GaAl3P4 (space group P-43m), Au on Al's site, an ordered alloy / HSE06 / distance from the Au atom to its nearest neighbour, P (charge -1) 2.42 Å / displacement of the Au atom from the lattice site (charge -1) 0.02 Å / distance from the Au atom to its nearest neighbour, P (charge -2) 2.43 Å / displacement of the Au atom from the lattice site (charge -2) 0.01 Å